Compound & Space group & Case & Theory & Surface formation energy [J/m^2] \\
\hline
tetragonal Th$_{3}$Ga$_{2}$ & #127 & (2 0 1)-oriented surface & GGA-PBE & 1.1 \\
monoclinic Y$_{2}$CuO$_{2}$Cl$_{3}$ & #11 & (0 0 1)-oriented surface, terminated at a different atomic plane & r2SCAN+rVV10 & 0.4 \\
tetragonal KNaRu$_{3}$As$_{3}$ & #99 & (0 0 1)-oriented surface & r2SCAN+rVV10 & 0.2 \\
hexagonal CsPt$_{2}$Zn & #194 & (0001)-oriented surface, terminated at a different atomic plane & GGA-PBE & 0.5 \\
hexagonal LaIr$_{3}$B$_{2}$ & #191 & (20-21)-oriented surface & r²SCAN & 1.7 \\
cubic MgInF$_{3}$ & #221 & (1 0 0)-oriented surface & r2SCAN+rVV10 & 0.5 \\
CuZnS2 & I-42d & (100) surface & r²SCAN & 0.6 \\
LaCoSi2 & Cmcm & (100) surface & r²SCAN & 1.5 \\
rhombohedral La$_{2}$Hf$_{5}$Be$_{12}$ & #166 & (0001)-oriented surface & r²SCAN & 0.6 \\
LaPd & Pm-3m & (211) surface & GGA-PBE & 0.8 \\
cubic WTc$_{6}$Pt & #225 & (1 1 1)-oriented surface & r2SCAN+rVV10 & 2.7 \\
rhombohedral ZnGa$_{7}$Te$_{8}$ & #160 & (11-20)-oriented surface & r²SCAN & 0.4 \\
tetragonal Ni$_{2}$B & #140 & (1 0 1)-oriented surface, NM calculation & GGA-PBE & 2.2 \\
BaPdSb & P63/mmc & (10-12) surface & r²SCAN & 0.7 \\
tetragonal ZrGa$_{2}$Al & #119 & (0 0 1)-oriented surface & r²SCAN & 1.7 \\
trigonal Zr$_{2}$HgBiN & #156 & (0001)-oriented surface & r²SCAN & 0.1 \\